ordered Ga0.75Al0.25As0.25Sb0.75 [Cm] by r²SCAN => formation energy -0.29 eV/atom
CsRbH4P2 [Pm] by PBEsol (remark: doubtful) => hole mass (harmonic mean over directions) 0.697 m_e